First-principles data

crystal; space group; method; remark; electron effective mass [m₀]
Ca2Zn5O7; R3m; vdW-DF-cx; -; 0.23
W2Mo2S7Se; Pm; r2SCAN+D3(BJ); doubtful; 0.57